* bare Si(100) slab with p(2×2) dimer buckling, C atom (bonded to H and C, and to Si of the surface; one of 2 alike) of intact adsorbed C2H2, coverage = 0.85/nm2: r²SCAN+rVV10 d_C-H 1.09 Å, d_C-C 1.35 Å, carbon–silicon bond distance to the surface 1.89 Å, z coordinate relative to the highest non-hydrogen atom of the slab without adsorbate 1.5 Å
* bare RuAl(110) surface, C atom (in C8H12Pt; bonded to 3 H and Pt) of reacted Pt(MeCp)Me3 (split into C8H12Pt (on Al and Ru), CH3 (on Al and Ru) and H (on Ru)), coverage = 1.00/nm2: r²SCAN+rVV10 (remark: other products may be lower) d_C-H 1.09 Å, d_C-Pt 2.10 Å, z coordinate relative to the highest non-hydrogen atom of the slab without adsorbate 3.8 Å
* pristine ruthenium (0001) substrate, C atom (in C14H17Ru; bonded to H, 2 C and Ru, and to Ru of the surface; one of 2 alike) of the adsorbed product of the step Ru(EtCp)2 → C14H17Ru* + H* (Ru(EtCp)2 dissociates at a C-H bond of an ethyl's CH3), coverage = 0.99/nm2: r²SCAN+rVV10 (remark: the product may have lower forms) d_C-H 1.08 Å, minimum C–C bond length 1.45 Å, largest bonded C–C distance 1.46 Å, d_C-Ru 2.19 Å, carbon–ruthenium bond distance to the surface 2.37 Å, z coordinate relative to the highest non-hydrogen atom of the slab without adsorbate 2.4 Å
* OH-terminated amorphous SiO₂ (4.1 OH nm⁻²), C atom (in a molecule with no bond to the surface; bonded to 2 H and 2 C; C-C 1.48 to 1.52 Å) of intact adsorbed butanal, coverage = 0.69/nm2: r²SCAN+rVV10 (remark: one small patch, and a learned potential made the glass; the surface is metastable, as it has a lower form; at best metastable, as a reacted form is lower) d_C-H 1.10 Å, z coordinate relative to the highest non-hydrogen atom of the slab without adsorbate -0.8 Å
* OH-terminated amorphous Al₂O₃ (7.2 OH nm⁻²), C atom (bonded to 2 H, C and N; one of 2 alike) of intact adsorbed trimethyl(pyrrolidino)silane, coverage = 0.90/nm2: r²SCAN+rVV10 (remark: one small patch, and a learned potential made the glass; the surface is metastable, as it has a lower form; a bond of the surface opens) d_C-H 1.09 Å, d_C-C 1.52 Å, d_C-N 1.53 Å, z coordinate relative to the highest non-hydrogen atom of the slab without adsorbate 0.7 Å
* gaseous butane, C atom (bonded to 2 H and 2 C; one of 2 alike), molecule in vacuo: r²SCAN+rVV10 d_C-H 1.10 Å, d_C-C 1.52 Å
* clean C54-TiSi₂(001), C atom (bonded to 3 H and Si; one of 2 alike) of intact adsorbed SiMe2(NMe2)2, coverage = 0.64/nm2: r²SCAN+rVV10 (remark: the thin slab distorts; the surface is metastable, as it has a lower form) d_C-H 1.09 Å, d_C-Si 1.86 Å, z coordinate relative to the highest non-hydrogen atom of the slab without adsorbate 3.6 Å
* hydroxylated monoclinic HfO2(-111), with 2.3 terminal OH and 2.3 bridging OH per nm², C atom (bonded to H, 2 C and Hf; one of 5 alike) of intact adsorbed HfCp(NMe2)3, coverage 0.76 per nm²: r²SCAN+rVV10 d_C-H 1.08 Å, d_C-C 1.41 Å, d_C-Hf 2.53 Å, z coordinate relative to the highest non-hydrogen atom of the slab without adsorbate 3.2 Å
* bare Ir(111), C atom (in C4H13NSi2; bonded to 3 H and Si; one of 4 alike) of reacted SiMe3(NHSiMe3) (split into C4H13NSi2 (on Ir) and 2 × CH3 (on Ir)), coverage 0.98 per nm²: r²SCAN+rVV10 (remark: other products may be lower) d_C-H 1.09 Å, d_C-Si 1.90 Å, z coordinate relative to the highest non-hydrogen atom of the slab without adsorbate 4.1 Å
* OH-terminated amorphous InGaZnO₄ (6.9 OH nm⁻²), C atom (bonded to H and 2 C; one of 5 alike) of intact adsorbed aniline, coverage = 0.86/nm2: r²SCAN+rVV10 (remark: one small patch, and a learned potential made the glass; the surface is metastable, as it has a lower form) d_C-H 1.08 Å, d_C-C 1.39 Å, z coordinate relative to the highest non-hydrogen atom of the slab without adsorbate 2.8 Å
* pristine cobalt (0001) substrate, C atom (in C6H6N; bonded to H and 2 C, and to 2 Co of the surface) of the adsorbed product of the step aniline → NHPh* + H* (aniline dissociates at a bond to H), coverage = 1.19/nm2: r²SCAN+rVV10 (remark: the product may have lower forms) d_C-H 1.10 Å, minimum C–C bond length 1.43 Å, largest bonded C–C distance 1.44 Å, minimum C–Co bond distance to the substrate 2.30 Å, max. C-Co bond length (adsorbate-substrate) 2.36 Å, z coordinate relative to the highest non-hydrogen atom of the slab without adsorbate 1.9 Å
* bare TiN(100) surface, C atom (bonded to 2 H, C and I) of intact adsorbed EtI, coverage = 0.86/nm2: r²SCAN+rVV10 d_C-H 1.09 Å, d_C-C 1.51 Å, d_C-I 2.18 Å, z coordinate relative to the highest non-hydrogen atom of the slab without adsorbate 3.3 Å